Simulation summary

We ran r²SCAN shifted to the HSE06 gap on SrPuNbO6 (space group P-31c, #163) and found that its refractive index at long wavelengths is 2.03, its electronic permittivity is 4.11, its refractive index at 589 nm is 2.08, its birefringence at long wavelengths is 0.229, its birefringence at 589 nm is 0.260 and its Abbe number is 25. We ran r2SCAN on CaNiGe (space group C2/m, #12) and found that its energy of formation is -0.56 eV per atom. When NaTlB2Cl8 (space group R-3, #148) is calculated with HSE06, the theoretical least direct gap is 6.66 eV, the theoretical band gap with spin-orbit coupling is 5.93 eV and the theoretical least direct gap with spin-orbit coupling is 6.06 eV. When Gd2Pd6Si (space group R-3m, #166) is calculated with r2SCAN, the nearest neighbours (Pd–Si) is 2.38 Å and the nearest neighbours (Gd–Pd) is 2.92 Å. When Tl2TeO3 (space group P21/c) is calculated with r²SCAN + spin-orbit coupling, the valence spin splitting is 0.00 meV, the valence spin splitting coefficient α is 0.00 eV Å, the conduction spin splitting is 0.00 meV and the conduction spin splitting coefficient α is 0.00 eV Å. We ran r2SCAN on BaSnTeO6 (space group P312) and found that its electrons per atom (filled shells, Te 5s) is 0.7, its band centre from the valence band top (filled shells, Te 5s) is -8.83 eV, its electrons per atom (filled shells, Te 5p) is 1.3, its band centre from the valence band top (filled shells, Te 5p) is -4.58 eV, its electrons per atom (filled shells, O 2p) is 5.1 and its band centre from the valence band top (filled shells, O 2p) is -1.81 eV. When Y3SbP2 (space group P-3m1, #164) is calculated with r2SCAN, the shear modulus is 51.8 GPa, the Young's modulus is 128 GPa, the Poisson ratio is 0.23, the density is 4.98 g/cm³, the hydrostatic bulk modulus is 80.3 GPa and the universal anisotropy index is 0.63. We ran r2SCAN on La2MgPt4Zn3 (space group P-4m2, #115) and found that its interband ε2 (3 eV) is 11 and its interband ε2 (5 eV) is 6.1. When Rh6In2C (space group P4/mmm) is calculated with r2SCAN, the states at the Fermi level is 0.90 per eV per atom. We ran r²SCAN+rVV10 on C12H16O5 (space group P-1) and found that its hole mass (at 2° from b) is 0.92 m_e and its hole mass (at 12° from the normal to the ab plane) is 18 m_e. When Sr2HgF6 (space group Immm, #71) is calculated with r2SCAN, the nearest neighbours (Hg–F) is 2.42 Å and the nearest neighbours (Sr–F) is 2.49 Å. We ran r2SCAN on Ca6Pt5Ag (space group Cmmm, #65) and found that its mean Bader basin volume (Ca) is 12.8 Å³, its mean Bader basin volume (Pt) is 30.6 Å³ and its mean Bader basin volume (Ag) is 26.5 Å³. When CaPd4ZnAl2 (space group R-3m, #166) is calculated with r2SCAN, the field gradient Vzz (Ca) is -2.16 ×10²¹ V/m², the field gradient's asymmetry (Ca) is 0.00, the quadrupole coupling size (Ca) is 2.14 MHz, the highest NQR line (Ca) is 0.458 MHz, the field gradient Vzz (Zn) is -1.36 ×10²¹ V/m² and the field gradient's asymmetry (Zn) is 0.00. We ran r2SCAN on GdSnO (space group P4/nmm, #129) and found that its sizes of spin moments (with spin-orbit coupling, Gd) is 6.82 μB. When SrLaAuTe3 (space group Cmcm, #63) is calculated with r²SCAN + spin-orbit coupling, the valence spin splitting is 0.00 meV, the valence spin splitting coefficient α is 0.00 eV Å, the conduction spin splitting is 0.00 meV and the conduction spin splitting coefficient α is 0.00 eV Å. We ran r²SCAN+U on YBiCr2O6 (space group R3) and found that its effective density of valence states at 300 K is 4.7e+20 per cm³, its distance to the next valence band of its spin is 0.12 eV and its distance to the valence top of the other spin is 0.03 eV.